Task: estimate the rev-vdW-DF2//r²SCAN+rVV10 result for O2 adsorbed at the fluorinated (10-10) face of wurtzite ZnO, 11.9 F per square nanometre (associative (non-dissociative) adsorption at 0.75 nm⁻²) (remark: not checked against measurements; the surface is metastable, as it has a lower form).
Answer: adsorption energy (negative if bound) -0.12 eV

Q: What does HSE06-D3//r²SCAN+rVV10 give for RuO4/β-Si3N4(0001) with 6.0 NH2 and 6.0 NH per nm² (associative (non-dissociative) adsorption at 0.67 nm⁻²) (remark: not checked against measurements; the program warned about an electronic state; the gap nearly closes, so it's sensitive to the cell and method)?
A: The adsorption energy (negative if bound) is -0.46 eV.

Task: estimate the rev-vdW-DF2 result for SiF4 on Mo(321) (remark: this method missed its lab check).
Answer: adsorption energy (negative if bound) -0.28 eV and formation energy (against HF(g), SiH4(g) and H2(g)) -5.43 eV

Task: estimate the rev-vdW-DF2//r²SCAN+rVV10 result for adsorbed H2 on amorphous Al2O3 at an OH coverage of 7.2 groups per nm² (associative (non-dissociative) adsorption at 0.90 nm⁻²) (remark: not checked against measurements; one small patch, and a learned potential made the glass; the surface is metastable, as it has a lower form).
Answer: adsorption energy (negative if bound) -0.10 eV

Q: What does RPBE//rev-vdW-DF2 give for PF3 adsorbed on Ru/Si-terminated CsCl-type RuSi(110) (remark: the same calculation in rev-vdW-DF2 missed its lab check)?
A: The adsorption energy (negative if bound) is -0.98 eV and the formation energy (against HF(g), PH3(g) and H2(g)) is -1.99 eV.

Q: What does RPBE-D3//r²SCAN+rVV10 give for atomic F adsorbed on dried amorphous SiO2, with strained, exposed Si and 1.4 free OH per nm² (coverage 0.69 per nm²) (remark: the same calculation in r2SCAN+rVV10 missed its lab check; one small patch, and a learned potential made the glass; the surface is metastable, as it has a lower form)?
A: The adsorption energy (negative if bound) is -3.03 eV and the adsorption energy (against half a free F2 molecule) is -2.05 eV.

Q: What does RPBE-D3//r²SCAN+rVV10 give for acetic acid adsorbed on fluorinated monoclinic HfO2(001), with 7.6 bridging F per nm² (associative (non-dissociative) adsorption at 0.95 nm⁻²) (remark: not checked against measurements; one of several forms of this termination; the surface is metastable, as it has a lower form)?
A: The adsorption energy (negative if bound) is -1.24 eV.

Task: estimate the r²SCAN+rVV10//rev-vdW-DF2 result for Ta((CH3)3CN)(N(CH3)2)3 adsorbed on N-terminated ε-TaN(10-11) (remark: the same calculation in rev-vdW-DF2 missed its lab check; some starts fell apart, so it may be short-lived).
Answer: adsorption energy (negative if bound) -4.59 eV and formation energy (against Ta(s), CH4(g), NH3(g) and H2(g)) 4.28 eV

Task: estimate the r²SCAN+rVV10 result for aniline adsorbed on Ru(0001), with a quarter layer of O in hcp hollows (2×2) (associative (non-dissociative) adsorption at 0.99 nm⁻²) (remark: not checked against measurements).
Answer: adsorption energy (negative if bound) -1.77 eV

Task: estimate the rev-vdW-DF2 result for atomic F adsorbed on Mo/Si-terminated tetragonal MoSi2(110) (remark: this method missed its lab check).
Answer: adsorption energy (negative if bound) -4.95 eV and formation energy (against HF(g) and H2(g)) -1.06 eV

Task: estimate the rev-vdW-DF2 result for acetone adsorbed on bare NiAl(110) (coverage 1.08 per nm², intact) (remark: the same calculation in r2SCAN+rVV10 missed its lab check).
Answer: adsorption energy (negative if bound) -0.81 eV

Task: estimate the ωB97M-V//r²SCAN+rVV10 result for H2O on an initially clean (110) surface of InP (associative (non-dissociative) adsorption at 0.68 nm⁻²) (remark: the same calculation in r2SCAN+rVV10 missed its lab check).
Answer: adsorption energy (negative if bound) -0.94 eV

Task: estimate the rev-vdW-DF2 result for Cl-precovered Rh(111) (6.0 Cl per nm²) with adsorbed BH3 (1.01 nm² surface supercell) (remark: this method missed its lab check on clean surfaces).
Answer: adsorption energy (negative if bound) -2.04 eV and change in adsorption energy from the clean surface (positive if weaker) 0.64 eV

Q: What does RPBE//rev-vdW-DF2 give for F-precovered Ir(111) (9.7 F per nm²) with adsorbed (CH3)2NNH2 (1.03 nm² surface supercell) (remark: the same calculation in rev-vdW-DF2 missed its lab check on clean surfaces)?
A: The adsorption energy (negative if bound) is -2.21 eV and the change in adsorption energy from the clean surface (positive if weaker) is -1.74 eV.

Task: estimate the HSE06-D3//r²SCAN+rVV10 result for CH2 adsorbed on bare Ge(100), with buckled dimers (p(2×2)) (coverage 0.78 per nm², intact) (remark: the same calculation in r2SCAN+rVV10 missed its lab check; at best metastable, as a reacted form is lower in r2SCAN+rVV10).
Answer: adsorption energy (negative if bound) -3.94 eV

Q: What does HSE06-D3//r²SCAN+rVV10 give for H2 adsorbed on bare monoclinic ZrO2(-111) (coverage 0.75 per nm², intact)?
A: The adsorption energy (negative if bound) is -0.20 eV.